PBE predicts that trigonal MoS8VW2 (P3m1) (1.5 GPa) has a theoretical band gap of 0.0 eV.
HSE06@PBE gives rhombohedral MgPbSSe (R3m) (-2.4% (11-20) biaxial strain, out-of-plane dimension fixed) a theoretical band gap of 1.1 eV.
PBEsol predicts that rhombohedral Cd4MgSe3Te2 (R3m) has a theoretical band gap of 0.3 eV.
HSE03 gives baddeleyite-type titanium dioxide (P2_1/c) a theoretical band gap of 3.4 eV. Experiment gives TiO2 (phase not stated) a band gap of 3.05 eV (at T above 800 K).